Computed values

ωB97X-D3(BJ) predicts that gaseous CrOBr3⁺ (singlet, cation of: tribromooxochromium) (remark: a ground state's spin is unsure) has an energy of zero-point vibrations of 0.209 eV, a lowest harmonic frequency of 103 cm⁻¹ and a highest harmonic vibrational frequency of 1229 cm⁻¹.
ωB97X-D3(BJ) gives gaseous AlMe(CF3)⁻ (singlet, anion of: methyl(trifluoromethyl)aluminium) an energy of zero-point vibrations of 1.279 eV.
ωB97X-D3(BJ) predicts that gaseous SiBr2I2⁻ (doublet, anion of: dibromodiiodosilane) has an energy of zero-point vibrations of 0.099 eV, a lowest harmonic frequency of 43 cm⁻¹ and a highest harmonic vibrational frequency of 406 cm⁻¹.
ωB97X-D3(BJ) predicts that gaseous TaS2⁻ (singlet, anion of: tantalum disulfide) has an energy of zero-point vibrations of 0.070 eV.